{"compound": "cleavage of the TeCl–SiH₃ bond in gas-phase Te(SiH₃)Cl", "method": "ωB97M-V//ωB97X-D3(BJ)", "remark": "not checked against measurements", "D_0 [eV]": 2.52}
{"compound": "cleavage of the SiH₂–NH₂ bond in gas-phase SiH₂(NH₂)", "method": "PBE0-D3(BJ)//ωB97X-D3(BJ)", "remark": "not checked against measurements", "D_0 [eV]": 3.57}
{"compound": "gas-phase AsFBr₂ fragmenting into AsFBr and atomic bromine", "method": "B2GP-PLYP-D3(BJ)//ωB97X-D3(BJ)", "remark": "not checked against measurements", "D_0 [eV]": 2.67}
{"compound": "gas-phase CFBr₂ fragmenting into CFBr and atomic bromine", "method": "ωB97M-V//ωB97X-D3(BJ)", "remark": "not checked against measurements", "D_0 [eV]": 1.80}